Simulation summary

1. Zn5NiO6 (zinc nickel oxide) (space group C2/m): M08-HX largest local spin magnetic moment μ_spin 1.775 μB